Simulation summary

Compound, System, Theory, Remark, "E_th (thermochemical, 0 K) [eV]"
gas-phase dissociative electron attachment e⁻ + SbH2(NHMe) → SbH2⁻ + NHMe, -, PBE0-D3(BJ)//ωB97X-D3(BJ), not checked against measurements, 0.91
the gas-phase ion-pair formation e⁻ + ZnCl(hfac) → Zn(hfac)⁺ + Cl⁻ + e⁻, hfac: hexafluoroacetylacetonato, PBE0-D3(BJ)//ωB97X-D3(BJ), not checked against measurements, 8.74
gas-phase dissociative ionization e⁻ + GaMe2(SH) → GaMe2 + SH⁺ + 2 e⁻, -, PBE0-D3(BJ)//ωB97X-D3(BJ), not checked against measurements, 14.13
the gas-phase dissociative ionization e⁻ + TaF3(OH) → TaF3⁺ + OH + 2 e⁻, -, ωB97M-V//ωB97X-D3(BJ), not checked against measurements, 12.94